DFT results

Compound & Space group & System & measured & Functional & Remark & Result \\
\hline
alpha-cristobalite-like carbon dioxide & P41212 & +1.5% uniaxial deformation along [001] & - & PBE & - & CBM effective mass 0.99 m0 \\
antifluorite dimagnesium plumbide & - & - & - & AM05 & without LO-TO splitting & top zone-centre optical mode 232 cm-1 \\
δ-MoN & P63mc & +2.25% biaxial strain in the (0001) plane & - & r2SCAN+D3(BJ)+SOC & - & average DOS within approximately ±0.4 eV of the Fermi level 0.356 states/eV per atom \\
Ti8CN3 & P2/m & - & - & r2SCAN & - & calculated bandgap 0.00 eV \\
Mg5S4Se & Cm & - & - & WC & - & calculated bandgap 2.85 eV \\
CaAl2HfO6 & Imm2 & - & - & PBE & - & CBM effective mass 1.16 m0 \\
2H-tungsten(IV) selenide & P63/mmc & +2% biaxial strain parallel to (0001) & unstrained WSe2 (hexagonal, P63/mmc): a = 3.29, c = 12.95 Å, density = 9.2 g/cm³ (298 K) & PBE+D3(BJ) & - & cell length a 3.343 Å; lattice parameter c 12.68 Å; ρ_calc 9.251 g/cm³; mean nearest-neighbour (NN) spacing 2.546 Å; shortest Se nearest-neighbour distance 2.546 Å; maximum distance from Se to its first-shell neighbors 2.546 Å \\
SnTiTe4 & P-3m1 & at p = 6 GPa & - & LDA & - & V/N 24.5 Å^3/atom \\
ordered AlAs0.75Sb0.25 & R3m & +2.4% biaxial strain parallel to (10-10) & - & GFN1-xTB (tight binding) & - & strain energy per atom 8.017 meV per atom; mean in-plane normal stress in the tension-positive convention 2.346 GPa \\
cubic Laves phase CaRh2 & - & at p = 10 GPa & - & PBEsol & - & average DOS within approximately ±0.2 eV of the Fermi level 0.986 states/eV per atom \\
Nb2CN & R-3m & +1% biaxial strain parallel to (10-10) & - & LDA & - & average DOS within approximately ±0.2 eV of the Fermi level 0.319 states/eV per atom; ⟨v_F⟩ 7.252 10⁵ m/s \\
Hg2STe & P-4m2 & +1.5% uniaxial strain along [001] & - & PET-OMAD-S+D3(BJ) (machine-learned potential) & - & V/N 28.8 Å^3/atom \\
RbInZr2O6 & I-42m & - & - & LDA & - & orientationally averaged effective hole mass (harmonic average) 1.391 m0 \\
NbGe2Sb & R3m & - & - & PBEsol & - & heat of formation 0.06 eV per atom \\
D019 Ti3Ga & P63/mmc & -1.5% uniaxial deformation along [11-20] & - & PBEsol & - & strain energy per atom 1.347 meV per atom; stress along the uniaxial loading direction (positive for tension) -2.084 GPa \\
strontium tin oxide (SrSnO3) & Imma & +0.8% uniaxial deformation along [100] & - & rigid-ion Morse (force field) & - & strain energy per atom 0.601 meV per atom; stress along the uniaxial loading direction (positive for tension) 1.795 GPa \\
HfSn2S5Se & - & nanosheet, strained -1.5% along both in-plane axes & - & MACE-MPA-0 (machine-learned potential) & - & strain energy per atom 5.276 meV per atom; average in-plane stress σ_2D (+ tensile, − compressive) -1.456 N/m \\
In3AlGa2P6 & P31m & +2% biaxial strain parallel to (0001) & - & PBEsol & - & orientationally averaged effective hole mass (harmonic average) 0.215 m0; strain energy per atom 8.765 meV per atom; mean in-plane normal stress in the tension-positive convention 2.982 GPa \\
YAlN2 & R-3m & - & - & HSE06@PBE & - & calculated minimum direct energy gap 3.414 eV \\
ordered Mg0.4Cd0.2Hg0.4S & I-4m2 & - & - & B3LYP & - & calculated bandgap 2.32 eV \\
ordered W0.5Mo0.5S1.5Se0.5 & - & nanosheet & - & PBEsol & doubtful & conduction band minimum below the vacuum level 4.06 eV \\
zincblende Sn0.5Ge0.5 & - & - & - & vdW-DF-cx & - & arithmetic mean of the Voigt and Reuss shear moduli 30.25 GPa; Young's modulus E in the Hill approximation 75.94 GPa; elastic stiffness coefficient c11 80.55 GPa; elastic stiffness coefficient c44 37.85 GPa \\
ordered Ta0.5Nb0.5C & P4/mmm & +0.75% uniaxial deformation along [110] & - & WC & - & V/N 11.1 Å^3/atom \\
ordered Hg0.5Zn0.5S & Cm & - & - & PET-OMAD-S (machine-learned potential) & - & arithmetic mean of the Voigt and Reuss shear moduli 22.42 GPa; Young's modulus E in the Hill approximation 60.40 GPa \\